{"compound": "Cu2FeSiS4", "space_group": "I-42m, tetragonal", "method": "r2SCAN meta-GGA", "average on-site harmonic force constant for copper [N/m]": 71, "average on-site harmonic force constant for iron [N/m]": 119, "average on-site harmonic force constant for silicon [N/m]": 272, "average on-site harmonic force constant for sulfur [N/m]": 174}
{"compound": "KY2CuS4", "space_group": "Cmcm, orthorhombic", "method": "r²SCAN + SOC", "remark": "The undoped crystal's own electrons and holes change the coefficient by 10 μV/K or more up to 10¹⁸ per cm³ at 900 K, and the second set's often at heavier doping and lower temperature too. Those values hang on the gap, and on giving electrons and holes the same relaxation time. r2SCAN usually makes a gap too narrow. HSE06 gives these bands a gap of 1.94 eV", "ratio of electrical conductivity to relaxation time at 600 K without doping [×10¹⁸ per Ω m s]": 6.9e-05, "ratio of electrical conductivity to relaxation time at 900 K without doping [×10¹⁸ per Ω m s]": 0.0061}
{"compound": "dmitryivanovite (monocalcium aluminate)", "method": "r2SCAN meta-GGA", "percent change in lattice parameter a per 1% change in volume": 0.53, "axial strain ε_b (%) at a volume strain of 1%": 0.31, "percentage change in lattice constant c for a volume change of 1%": 0.16}
{"compound": "GeS2", "space_group": "I-42d", "method": "r2SCAN meta-GGA", "mean α_L (1000 K) [10⁻⁶/K]": 12.5}
{"compound": "poitevinite (CuSO4·H2O)", "system": "300 K", "method": "r2SCAN meta-GGA", "median mean free path of heat-carrying phonons [nm]": 13, "v_median of heat-carrying phonons [km/s]": 2.5, "median lifetime of heat-carrying phonons [ps]": 4.8}
{"compound": "C6H6AgBF4N4", "space_group": "Pc", "system": "holes", "method": "r²SCAN + SOC", "Seebeck coefficient S at T = 600 K and doping concentration 1e+18 cm⁻³ [uV/K]": 690, "Seebeck coefficient S at T = 600 K and doping concentration 1e+19 cm⁻³ [uV/K]": 492, "Seebeck coefficient S at T = 600 K and doping concentration 1e+20 cm⁻³ [uV/K]": 295, "Seebeck coefficient S at T = 600 K and doping concentration 1e+21 cm⁻³ [uV/K]": 110}
{"compound": "wurtzite GaP", "space_group": "P63mc", "system": "electrons", "method": "r²SCAN + SOC", "maximum power factor per unit relaxation time (PF/τ) at room temperature [×10¹⁰ W/(m K² s)]": 57, "maximum power factor per unit relaxation time (PF/τ) at 600 K [×10¹⁰ W/(m K² s)]": 130, "maximum power factor per unit relaxation time (PF/τ) at 900 K [×10¹⁰ W/(m K² s)]": 200}
{"compound": "VCl3 (vanadium(III) chloride)", "space_group": "P-1, triclinic", "system": "300 K", "method": "r²SCAN+U+rVV10", "median v_g of heat-carrying phonons along the κ_max direction [km/s]": 2.2, "median lifetime of phonons carrying heat along the best-conducting direction [ps]": 7.5}
{"compound": "RbCrCl3", "space_group": "C2/c, monoclinic", "method": "r²SCAN+U+rVV10", "Rb a-axis RMS displacement at 298 K [Å]": 0.178, "rms displacement of Rb along the b axis at 298 K [Å]": 0.170, "square root of the c-axis mean-square displacement (MSD) of Rb at 298 K [Å]": 0.218, "Cr a-axis RMS displacement at 298 K [Å]": 0.137, "rms displacement of Cr along the b axis at 298 K [Å]": 0.140, "square root of the c-axis mean-square displacement (MSD) of Cr at 298 K [Å]": 0.137}
{"compound": "CaInAlS4", "space_group": "Cmcm, orthorhombic", "system": "300 K", "method": "r2SCAN meta-GGA", "phonon thermal conductivity [W/mK]": 4.9, "phonon thermal conductivity of the isotopically pure crystal [W/mK]": 4.9, "lattice thermal conductivity at a grain size of 100 nm [W/mK]": 3.3, "lattice heat diffusivity [mm²/s]": 3.2, "isochoric volumetric heat capacity [MJ/(m³ K)]": 1.52, "heat-capacity-weighted anharmonic linewidth-to-frequency ratio in percent": 1.9}
{"compound": "AgBSe2", "space_group": "I-42d", "method": "r2SCAN meta-GGA", "remark": "without LO-TO splitting", "highest-frequency Γ mode without LO–TO splitting [cm⁻¹]": 578}
{"compound": "Cu2GaBS4", "space_group": "I-4, tetragonal", "system": "600 K", "method": "r2SCAN meta-GGA", "50% thermal conductivity accumulation frequency [cm⁻¹]": 48, "90% thermal conductivity accumulation frequency [cm⁻¹]": 80}